First-principles data

Crystal & Space group & System & Method & Remark & Result \\
\hline
γ′-Pt$_3$Al & - & under biaxial strain of +2% in the (111) plane, other dimensions fixed & MEAM (force field) & - & energy difference ΔE with respect to the unstrained lattice 20.42 meV atom⁻¹; average in-plane stress (tensile positive) 10.60 GPa \\
LiMnAsO & Pmma & - & r2SCAN+rVV10 & doubtful: it includes the strain energy of another functional's geometry & enthalpy of formation -1.35 eV per atom \\